DFT results

amorphous GaZnO_x (Ga/Zn = 5/1), O atom (bonded to 3 Ga; 3.09 Å from the defect) at an O vacancy with one H 2.2 Å away (charge -1; as H on metal; the missing O was bonded to 2 Ga and 1 Zn; the metals nearest to the vacant site are Ga at 1.6 Å, Ga at 1.7 Å, Zn at 2.4 Å, Ga at 3.0 Å and Ga at 3.1 Å); r2SCAN meta-GGA (remark: such values missed their lab check; a learned potential made the glass; metals trap two of the electrons); ¹⁷O NMR quadrupolar coupling parameter C_Q: 3.65 MHz; electric field gradient asymmetry parameter: 0.59
amorphous InGaO_x (In/Ga = 1/5), O atom (bonded to 3 Ga at 1.80 to 2.01 Å), pristine, quenched model 5; HSE06 on r²SCAN geometries (remark: such values missed their lab check; a learned potential made the glass); ¹⁷O NMR quadrupolar coupling parameter C_Q: 5.63 MHz